Simulation summary

Bi1 Cu2 Na4 Rb6 Sb3 (#166)
functional: HSE06 hybrid DFT
bandgap calculated with spin–orbit coupling (SOC): 0.95 eV

Ag1 Cd7 Ga1 Mg23 O32 (#8)
functional: r2SCANh
bandgap calculated with spin–orbit coupling (SOC): 2.37 eV
density ρ: 4.16 g cm⁻³
E_hull (compound itself excluded from the hull): 114 meV atom⁻¹